Computed values

Compound & Case & Method & Remark & Dopant or impurity segregation energy, bulk Ru substitutional site as zero (negative if trapped) [eV] \\
\hline
Mn at the (11-23)[1-100] symmetric tilt grain boundary of hcp Ru & substitutional at a Ru site 1.2 Å from the GB plane, one solute per 0.83 nm² & r²SCAN & this method missed its lab check & -0.35 \\